* Al₂Lu₃Y₃O₂ (Fmmm): GGA-PBEsol (remark: doubtful: the cell and its end members may not have kept one structure) excess enthalpy over a mechanical mixture of Pm3̄m Y₃AlO and Pm3̄m Lu₃AlO 0.564 meV atom⁻¹